DFT results

Crystal	Space group	expt.	Method	Formation energy [eV/atom]
Ni7ZnP2	I4/mmm	-	r²SCAN	-0.4
Y6ReO12	R-3	-	r²SCAN	-3.5
BaMg2Hf2O7	I4/mmm	-	r²SCAN	-3.4
AlNbVO6	P42nm	-	r2SCAN+U	-2.9
C4H7NO5	P2_12_12_1	-	r2SCAN+rVV10	-0.7
Cs2AgAuH6	I4/mmm	-	r²SCAN	-0.2
DyCoSn	Pnma	-	r²SCAN	-0.5
C6H8Cl2F3N3	Cmcm	-	r2SCAN+rVV10	-0.5
C10H9F3N2O	P2_1	-	r2SCAN+rVV10	-0.4
Zr3NiRhAuZn3	P-6	-	r²SCAN	-0.6
Pd3As2	Ibam	-	r²SCAN	-0.4
CuMg6ZnO8	P4/mmm	-	r2SCAN+U	-2.6
MgMnAu4Al2	R-3m	-	r²SCAN	-0.4
CuPd2O5	C2/c	-	r2SCAN+U	-0.5
MnRuRhGa	F-43m	-	r²SCAN	-0.5
LiSrRuF6	P312	-	r²SCAN	-2.9
TiPt	Cmcm	-	r²SCAN	-1.0
FrAlS3	P2_1/c	-	r2SCAN+rVV10	-1.2
Ni12IrCu3	P4/mmm	-	r²SCAN	0.0
Sr3NAt3	C2/m	-	r2SCAN+rVV10	-1.4
LaMgPdCu	R3m	-	r²SCAN	-0.5
SrAl2TiO6	C2/c	-	r²SCAN	-3.3
AgCdO2	C2/m	-	r²SCAN	-0.7
K2TiSi6O15	Cc	-	r²SCAN	-3.0
Sc2Ni2Ga	Cmmm	-	r²SCAN	-0.6
cadmium sulphide (CdS)	I4/m	CdS (greenockite, P63mc): formation enthalpy -161.9 kJ/mol (298.15 K)	r2SCAN+rVV10	-0.7
Sc6O2N	R-3	-	r²SCAN	-1.8
beta-KBiP2Se6	-	-	r2SCAN+rVV10	-0.5
LiEu2	I4/mmm	-	r²SCAN	0.0
La2RuPdC	P4/mmm	-	r²SCAN	-0.4
La2GaGe	P2_1/m	-	r²SCAN	-0.9
La2EuB2N4	Immm	-	r²SCAN	-1.4